Computed values

KCu₄S₃ in #123 ((001) biaxial strain, ε = +2%) was studied in r2SCAN, where its density of states within about 0.2 eV of the Fermi level equals 0.500 states/eV per atom.